DFT results

* Al₄PBiSb₂ (P4̄m2): DFT (PBEsol) bulk modulus B 57 GPa
* Cu₂TlGaSe₄ (I4̄2m): DFT (PBEsol) bulk modulus B 63 GPa
* YZrIr2Al (I-4m2): DFT-LDA calculated energy gap 0.00 eV
* KSeO2F (P21/m), +1.6% uniaxial strain along [100], other dimensions held: MACE-MPA-0 (machine-learned potential) lowest zone-centre optic mode frequency (negative when imaginary) 37.97 cm⁻¹